Simulation summary

Task: estimate the TM result for PtSeS (P2/m) (remark: doubtful: it includes the strain energy of another functional's geometry).
Answer: PtS₂–PtSe₂ mixing energy (R-3m endmembers as reference) 3.813 meV atom⁻¹